| Formula | Symmetry | System | Method | Remark | Result |
|---|---|---|---|---|---|
| PrN (praseodymium nitride) | #225 | +1% biaxial strain in the (001) plane | SevenNet-0 (machine-learned potential) | - | energy relative to the unstrained cell 2.570 meV/atom; mean in-plane stress, positive in tension 2.262 GPa |
| CdSiMoO6 | P312 | +3.6% uniaxial strain along [1-100], other dimensions held | BLYP | - | energy relative to the unstrained cell 11.68 meV/atom; uniaxial stress, positive in tension 8.201 GPa |
| alpha-Ga2O3 | R-3c | +2.4% uniaxial strain along [11-20], other dimensions held | PET-OMAD-S (machine-learned potential) | - | energy relative to the unstrained cell 6.286 meV/atom; uniaxial stress, positive in tension 8.405 GPa |
| Bi3SbS2Te4 | #8 | +2.25% shear strain between [100] and [010] | PET-OMat-S (machine-learned potential) | doubtful: it relaxed to a cell whose proportions differ from the given one's by over 8% | energy relative to the unstrained cell -0.022 meV/atom; shear stress 0.009 GPa |
| GeSi5 | #119 | -2.25% biaxial strain in the (001) plane | Tersoff (force field) | - | energy relative to the unstrained cell 9.509 meV/atom; mean in-plane stress, positive in tension -3.350 GPa |
| silver antimonide Ag3Sb | #187 | -1% biaxial strain in the (0001) plane | PET-MAD-S 1.6 (machine-learned potential) | - | energy relative to the unstrained cell 1.468 meV/atom; mean in-plane stress, positive in tension -1.209 GPa |
| BaSi | Cmcm | -1.5% biaxial strain in the (001) plane | SevenNet-0 (machine-learned potential) | - | energy relative to the unstrained cell 1.869 meV/atom; mean in-plane stress, positive in tension -0.610 GPa |
| SnGe3Se4 | #8 | +4.5% shear strain between [001] and [010] | PET-OMat-S (machine-learned potential) | - | energy relative to the unstrained cell 6.489 meV/atom; shear stress 1.817 GPa |
| cadmium mercury fluoride Cd2HgF6 | #71 | -1% biaxial strain in the (100) plane | LDA | - | energy relative to the unstrained cell 1.145 meV/atom; mean in-plane stress, positive in tension -1.381 GPa |
| B20 cobalt monosilicide | - | +2% uniaxial strain along [001] | PBEsol | - | energy relative to the unstrained cell 3.809 meV/atom; uniaxial stress, positive in tension 5.737 GPa |
| TiSn3S4Se4 | #12 | -2.4% uniaxial strain along [001] | PET-OMat-S (machine-learned potential) | - | energy relative to the unstrained cell 3.250 meV/atom; uniaxial stress, positive in tension -1.753 GPa |
| NbWGe2Si2 | #8 | -1% biaxial strain in the (001) plane | SevenNet-l3i5 (machine-learned potential) | - | energy relative to the unstrained cell 2.790 meV/atom; mean in-plane stress, positive in tension -3.031 GPa |
| SrAg2Si2 | I4/mmm | +3% biaxial strain in the (001) plane | PBEsol | doubtful | energy relative to the unstrained cell 12.38 meV/atom |
| MgTe (magnesium telluride) | #186 | +2% uniaxial strain along [11-20] | PBEsol | - | energy relative to the unstrained cell 1.296 meV/atom; uniaxial stress, positive in tension 0.619 GPa |
| Sn3Ge3N8 | R-3m | +1.5% biaxial strain in the (0001) plane | PBEsol | - | energy relative to the unstrained cell 7.014 meV/atom; mean in-plane stress, positive in tension 6.538 GPa |
| FePt3 intermetallic | #123 | +1.5% biaxial strain in the (001) plane, other dimensions held | SevenNet-l3i5 (machine-learned potential) | - | energy relative to the unstrained cell 12.47 meV/atom; mean in-plane stress, positive in tension 8.378 GPa |
| magnesium cadmium zinc oxide MgCd3Zn4O8 | #156 | +2.25% biaxial strain in the (0001) plane | CHGNet 0.3.0 (machine-learned potential) | - | energy relative to the unstrained cell 5.340 meV/atom; mean in-plane stress, positive in tension 2.564 GPa |
| Pd3Co3Si2Ge | #6 | +2.25% shear strain between [001] and [010] | MACE-MPA-0 (machine-learned potential) | - | energy relative to the unstrained cell 1.634 meV/atom; shear stress 1.768 GPa |
| aluminum hafnium carbide Al4Hf3C6 | #166 | -0.75% biaxial strain in the (0001) plane | PBEsol | - | energy relative to the unstrained cell 2.108 meV/atom; mean in-plane stress, positive in tension -3.872 GPa |
| Cd5STe4 | #160 | +1.6% uniaxial strain along [11-20] | PET-OMat-S (machine-learned potential) | - | energy relative to the unstrained cell 0.978 meV/atom; uniaxial stress, positive in tension 0.581 GPa |
| InGaAsSb | #6 | +4.5% shear strain between [100] and [010] | PET-OMAD-S (machine-learned potential) | - | energy relative to the unstrained cell 4.736 meV/atom; shear stress 1.166 GPa |
| TiO2 (titanium dioxide) | #154 | -0.8% biaxial strain in the (0001) plane | GFN1-xTB (tight binding) | - | energy relative to the unstrained cell 0.406 meV/atom; mean in-plane stress, positive in tension -0.483 GPa |
| indium gallium antimonide InGa3Sb4 | #156 | -1.5% biaxial strain in the (0001) plane | PET-OMat-S (machine-learned potential) | - | energy relative to the unstrained cell 4.186 meV/atom; mean in-plane stress, positive in tension -1.436 GPa |
| rubidium tantalum oxide Rb3TaO8 | #121 | +2.4% uniaxial strain along [100] | PET-MAD-S 1.6 (machine-learned potential) | - | energy relative to the unstrained cell 2.076 meV/atom; uniaxial stress, positive in tension 1.632 GPa |